Computed values

monoclinic HfZr₂SnTe₈ in P2/m; r2SCAN+rVV10; heat of formation: -0.79 eV/atom
C6H2F4O2 in P21/c, +2% biaxial strain in the (010) plane; DFT-LDA; calculated minimum direct band gap: 3.233 eV
trigonal Tl₂LiCrH₆ in P3̄m1; CAM-B3LYP; calculated band gap Eg: 3.98 eV
Mg5HgS4Se2 in P3m1, -1.5% biaxial strain in the (11-20) plane; DFT-LDA; hole eff. mass (directional harmonic avg.): 0.452 m0
tetragonal UFeGa₅ in P4/mmm; hybrid DFT (HSE06); magnetization M: 0.00 μ_B/atom
orthorhombic Ag₂FeSnS₄ in Fmm2; hybrid DFT (HSE06); magnetization M: 0.00 μ_B/atom
monoclinic RuFeP₂ in P2₁/m, ε_biax = +0.5% in the (001) plane; DFT (PBEsol); magnetization M: 0.06 μ_B/atom
CrSeO6 in P4/mmm; DFT (r2SCAN); N(E) within ~0.2 eV of EF: 0.459 states/eV per atom